According to LAK ΔSCF on r²SCAN geometries, the nearest metal to an H on metal at an O vacancy holding two H (charge +2) in a-InGaZnO4 cooled at a rate of 3 × 10¹² K/s (remark: not checked against measurements; a learned potential made the glass; some sites include a lasting rearrangement of the glass) has a 1-sigma scatter of the Ga 2p core-electron binding energy shift (ΔCEBE) across 5 sites where the atom concerned is gallium of 0.20 eV.